Mo(NH)F₂ on Mo/N-terminated β-Mo₂N(001) by r2SCAN+rVV10//rev-vdW-DF2 (remark: the same calculation in rev-vdW-DF2 missed its lab check) → E_form using solid Mo and HF, NH₃ and H₂ gases as references -3.10 eV
auricupride (Cu₃Au) by RPBE + Boltzmann transport (remark: the same calculation in r2SCAN missed its lab check) → intrinsic (phonon-limited) resistivity ρ at 295 K 3.31 uOhm cm, intrinsic (phonon-limited) resistivity ρ at 373 K 4.24 uOhm cm, intrinsic (phonon-limited) resistivity ρ at 673 K 7.70 uOhm cm
the aqueous cleavage of the Si-N bond of SiH-NH at a corner of the cage Si4(NH)6, whose other corners bear H (a cluster model of silicon nitride) by acid hydrolysis with H3O⁺, 3 further explicit waters, etchant at 1 mol/L, associative path by LC-ωPBE-D3(BJ)/SMD//B3LYP-D4 (remark: this method missed its lab check; no saddle was found, so a constrained structure stands in for it) → ΔG_TS1 relative to the sum of the isolated reactants (Si–O bond making, T = 25 °C) -9.1 kJ mol⁻¹
T-phase (P4mm) BaTiO₃ (001) layer between two grounded Ag (001) contacts, 17 cation planes thick, ending in TiO2, fcc Ag strained to fit the film, abrupt single-domain model, at the interface that the polarization points away from by r2SCAN+rVV10 (remark: not checked against measurements) → d(outermost film cations–first electrode plane) 2.50 Å, out-of-plane buckling of the electrode's atomic layer adjacent to the film 0.00 Å, net Bader charge on the half of the electrode adjacent to the interface 1.17 e/nm², avg. Bader charge, outermost film O -1.23 e, maximum O–cation rumpling at the film's termination (positive for O outward) 0.15 Å
gas-phase dissociation iPr-fmd⁻ → (CH3)2CHNCHNC(CH3)2 + H⁻, parent molecule: the neutral radical of the N,N'-diisopropylformamidinato ligand by ωB97M-V//ωB97X-D3(BJ) (remark: not checked against measurements) → energy change on dissociation at 0 K 2.62 eV
amorphous In-Ga-Zn oxide (In:Ga:Zn = 2:2:1), O atom (bonded to 1 In, 2 Ga and 2 Zn at 2.06 to 2.24 Å), defect-free, quenched sample 3 by HSE06 on r2SCAN geometries (remark: such values missed their lab check; a learned potential made the glass) → electric quadrupole coupling constant C_Q of the O-17 nucleus 2.56 MHz
CH3NHCH adsorbed on Mo(110) by rev-vdW-DF2 (remark: this method missed its lab check) → formation energy referenced to gas-phase CH₄, NH₃ and H₂ 0.95 eV
bare Ru(0001) surface, surface Ru atom (bonded to H and 9 Ru, and to C of the adsorbate; 0.1 Å above the adsorbate-free surface's top heavy atom) beside reacted HCOOH (split into CHO2 (on Ru) and H (on Ru)), θ = 0.99 nm⁻² by r2SCAN on r2SCAN+rVV10 geometries (remark: other products may be lower) → Bader charge on Ru in the ground state 0.14 e, final-state partial charge on Ru from Bader analysis, including the charge of the core hole -0.17 e
N-Si2Ga dangling bond near the polar GaN/Si₃N₄ interfaces, 1.3 Å into the amorphous Si3N4 from interface 1, the Ga face, (0001), of GaN against Si3N4, total charge 0, reaction: N-H + H′2 → N-H′ + HH′ by HISS (remark: one path at one site in one model; an end point may not be fully relaxed; more than one step, with one saddle converged; not checked against measurements) → E_TS − [E(neutral passivated site) + E(H₂, gas)] 2.55 eV
decomposition of adsorbed CHCHCHCHCHCHCCH to adsorbed CHCHCHCHCCH and adsorbed C₂H₂ on Al-terminated θ-CuAl₂(001) by rev-vdW-DF2 (remark: this method missed its lab check; the surface itself rearranges) → E_a from the adsorbed reactant 1.65 eV
oxidative addition RhCl₃(g) + H₂(g) → RhH₂Cl₃(g) by CCSD(T)//ωB97X-D3(BJ) (remark: the same calculation in ωB97M-V missed its lab check on transition metals' reaction enthalpies; a ground state's spin is unsure; a species has a lower, rearranged form; the bond is only partly broken in the product) → enthalpy change from reactants to products at 298 K -13.4 kJ mol⁻¹
wurtzite GaN containing 8.33 at.% boron relative to total cations, uniform switching path through layered-hexagonal, (0001) film, ε_biax = 0%, one quasirandom Ga₄₄B₄N₄₈ cell by DFT-PBEsol (remark: not checked against measurements) → activation barrier for ferroelectric switching 469.1 meV per formula unit, E_reversed − E_initial (dopants fixed in place) 0.0 meV per formula unit
alpha-Ga2O3 in R-3c, Zr on Ga's site, charge +1, no free-carrier scattering, 1e20 defects/cm³, averaged over directions by r2SCAN + T-matrix and Boltzmann transport (remark: this method missed its lab check on dopants that give free carriers) → κ_lat at 300 K with the defects modeled as pure mass disorder 16.2 W/m-K
SiHMe3 adsorbed on bare TiN(111), ending in Ti, coverage 1.08 per nm², reacted: split into SiC3H7 (on Ti) and 3 × H (on Ti), 1 Si-H and 2 C-H bonds opened by r2SCAN+rVV10 (remark: this method missed its lab check; the slab's magnetism is unchecked; the slab's magnetism is probably much exaggerated; other products may be lower) → reactive adsorption energy from the gas (negative if exothermic) -5.02 eV
a-InGaZnO (In:Ga:Zn = 5:1:6), Ga atom (bonded to 4 O; 3.94 Å from the defect) at interstitial H (charge +1; as a hydroxyl; nearest metals Zn at 2.3 Å, In at 2.4 Å, In at 2.5 Å, Zn at 2.6 Å and In at 3.0 Å) by DFT-r2SCAN (remark: not checked against measurements; a learned potential made the glass; without the cell's charged background, about 0.2 eV higher per unit of positive charge; with the core hole its sign may differ) → Ga 1s binding energy shift without final-state effects, relative to the Ga average in the defect-free film -0.05 eV, initial-state Ga 1s core-level binding energy shift relative to the same atom in the defect-free structure 0.11 eV
OH on clean InP(110), adsorbed as the whole molecule, 0.68 per square nanometre by rev-vdW-DF2//r2SCAN+rVV10 (remark: the same calculation in r2SCAN+rVV10 missed its lab check) → E_ads (negative for stable adsorption) -2.31 eV
α-cristobalite SiO2(101) with 4.9 single silanols per nm², band of the O-H stretch of weakly hydrogen-bonded OH bonded to Si (one mode per cell) at the reacting site before the step O-H* + Si(nPr)Cl3 → O-SiCl3* + C3H8, 1.6 nm² cell by r2SCAN+rVV10 (remark: not checked against measurements) → surface-normal component of the infrared intensity per cell 18 km/mol
the aqueous cleavage of the Si-B bond of Si(OH)3-BH3⁻ (a cluster model of boron-doped silicon) by HF2⁻, 3 further explicit waters, etchant at 1 mol/L, direct path with no adduct by ωB97M-V/C-PCM//B3LYP-D4 (remark: this method missed its lab check; continuum solvation is poor at so high a charge) → Δ‡G at 25 °C (greatest increase from the reactants or any preceding local minimum) 113.4 kJ mol⁻¹, log10(k_Eyring/s⁻¹) per bond at 25 °C with 1 mol/L etchant -7.1
free-standing ZrO₂ slab (parent phase: polar orthorhombic Pca21, orientation: (100), cation layers: 6), polar axis c, 1×2 cell, bare, doped with 1 La for Zr and 1 interstitial H per 51 Å² cell, dopants in the outermost cation layer by r2SCAN+rVV10 (remark: not checked against measurements; the doped film is only metastable) → effective coordination number averaged over La sites 3.8, ⟨d_bond⟩ of La 2.315 Å, average net Bader charge per La atom 2.18 e, smallest La-to-H distance r_min 2.93 Å, avg. bond-vector change (far from dopants) 0.01 Å
the gas-phase reaction Si(NMe2)3(NiPr2) → SiH(NMe2)3 + iPrN=CMe2 by ωB97M(2)//PBE0-D3(BJ) (remark: not checked against measurements) → ΔH‡ (298 K), one step 309.2 kJ mol⁻¹
rearranged form of bare monoclinic HfO2(001), after replacing 2.8 O per nm² by S, reaction O(surface) + 1/2 S2(g) → S(surface) + 1/2 O2(g), cell area 1.05 nm² by HSE06//r2SCAN+rVV10 (remark: not checked against measurements) → ΔE_r averaged over coverage from 0 to this value 1.44 eV
gas-phase dissociative electron attachment e⁻ + YH(OMe)2 → YH(OMe) + OCH3⁻ by r2SCAN-D4//ωB97X-D3(BJ) (remark: not checked against measurements) → thermodynamic threshold energy at 0 K 3.30 eV
gas-phase reaction SrCp2 + HF → SrCpF + CpH by ωB97M-V//PBE0-D3(BJ) (remark: not checked against measurements; the saddle lies below the separated products; the reactants first form a complex; the barrier from the reactants' complex may be much higher) → enthalpy of activation at 298 K (one step, relative to separated reactants) -35.2 kJ mol⁻¹, one-step Gibbs activation energy at 298 K and 1 bar with respect to the free reactants 4 kJ mol⁻¹, one-step Gibbs activation energy at 500 K and 1 bar with respect to the free reactants 32 kJ mol⁻¹, one-step Gibbs activation energy at 700 K and 1 bar with respect to the free reactants 60 kJ mol⁻¹
Cu-substituted hexagonal MoSi₂(101̄1) (one Mo site, 1.7 Å below the Si-terminated surface) by RPBE on rescaled rev-vdW-DF2 geometries (remark: the same calculation in rev-vdW-DF2 missed its lab check on pure metals) → E_sub (Cu replacing Mo, solid Cu and Mo as references) 1.94 eV, seg. energy (ref. like site at depth 4.6 Å, negative favors this site) -0.77 eV
NH₂/NH-terminated β-Si₃N₄(0001) (6.0 NH₂/nm², 6.0 NH/nm²), etch step (*N)2(*NH)Si(OCH3) + HF(g) → (*N)2SiF(OCH3)···*NH2 (HF adding across the Si-N back bond (to *NH)), in-plane cell area of 1.50 nm² by r2SCAN+rVV10 → r(Si–F) (newly formed bond, product) 1.74 Å, r(N–H) (newly formed bond, product) 1.04 Å
wurtzite ZnO in P6₃mc, N_O-V_Zn pair, charge 0, spin 1/2, about C1 symmetry, nucleus: Zn with 4 O at 1.94 to 2.06 Å, 2.89 Å from the atom with the most spin by DFT-HSE06 (remark: this charge is never the stable one) → ⁶⁷Zn quadrupolar coupling constant C_Q 20.8 MHz, asymmetry parameter η 0.52, atomic spin population (Voronoi partitioning) 0.004 electrons, N_p↑ − N_p↓ in the atom's PAW sphere 0.001 electrons, atomic d spin population ρ_d (PAW sphere) 0.002 electrons
bond scission of adsorbed SiH₂CH₂CHCH₂ that gives CH₂CHCH₂* and SiH₂* on the Si-terminated (111) surface of NiSi₂ by optB88-vdW//rev-vdW-DF2 (remark: not checked against measurements) → ΔE_rxn (species adsorbed separately) 0.34 eV
calcium-doped ZrO₂ in the polar Pca2_1 phase, Ca on 3.12% of cation sites with compensating V_O on 1.56% of O sites, (001) thin film, -2% epitaxial strain, one Zr₃₁CaO₆₃ SQS supercell, lowest unconstrained path found for ferroelectric switching of 32 f.u. by HSE06 on r2SCAN+rVV10 geometries (remark: not checked against measurements) → activation barrier for ferroelectric switching 24.9 meV per formula unit
the second transition state in the aqueous cleavage of the Ti-O bond of Ti(OH)3-OSi(OH)3 (a cluster model of a silicate of Ti) by H3PO4, 3 further explicit waters, etchant at 1 mol/L, a path on which the metal first binds the new group; at this point: H transfer by B3LYP-D4/C-PCM → r(Ti–O_leaving) 2.048 Å, imaginary frequency (absolute value) 495 cm⁻¹
gas-phase dissociative electron attachment e⁻ + MoCl2(NCMe) → MoCl(NCMe) + Cl⁻, NCMe: acetonitrile by B2GP-PLYP-D3(BJ)//ωB97X-D3(BJ) (remark: not checked against measurements; a ground state's spin is unsure) → thermodynamic threshold energy at 0 K 0.85 eV
isolated system of one neutral boron atom and one neutral indium atom, lowest-lying state found, central collision (b = 0), energy in the centre-of-mass frame by scalar-relativistic Hartree-Fock (remark: not checked against measurements) → closest-approach distance at 1000 eV 0.3959 Å, closest-approach distance at 3000 eV 0.2512 Å
pristine W(110), reaction HfCp(NMe2)3 → Hf(C5H5)(NMe2)2* + NMe2* (HfCp(NMe2)3 = (cyclopentadienyl)tris(dimethylamido)hafnium) at a full inhibitor layer of (dimethylamino)trimethylsilane (bound by SiMe3(NMe2) → SiC5H14N* + ½ H2; 2.0 per nm²), in-plane cell area 1.48 nm², pressure of the gas 10 Pa by transition-state theory on rev-vdW-DF2//r2SCAN+rVV10 (remark: not checked against measurements; from a constrained structure, not a true saddle; the inhibitors move aside, over an unknown barrier; with estimated vibrations) → log10 k_fwd (k_fwd in s⁻¹, adsorbed reactant) at 250 °C -19.5